Simulation summary

According to r2SCAN, Cu₂ZnIn₂Se₄S [Cm] has a mean interatomic distance between selenium and its 4 nearest neighbouring atoms of 2.508 Å and a mean interatomic distance between sulfur and its 4 nearest neighbouring atoms of 2.397 Å.
According to r2SCAN+D3(BJ), Ti₂Te₃Se₃ [Pm] has a mean interatomic distance between selenium and its 4 nearest neighbouring atoms of 2.740 Å and a mean interatomic distance between tellurium and its 4 nearest neighbouring atoms of 2.833 Å.
At the HSE06 level, Cu4Zn2Ge2S4Te3Se [P1] shows a mean interatomic distance between selenium and its 4 nearest neighbouring atoms of 2.476 Å.
According to PBEsol, Mg₂HgZnSe₂S₂ [C2] has a mean interatomic distance between selenium and its 4 nearest neighbouring atoms of 2.554 Å and a mean interatomic distance between sulfur and its 4 nearest neighbouring atoms of 2.447 Å.